Simulation summary

Calculations on Be3Te4Zn (No. 215) with PET-OMAD-S+D3(BJ) (machine-learned potential) yield a ΔH_mix relative to ZnTe (F-43m) and BeTe (F-43m) of 14.43 meV atom⁻¹.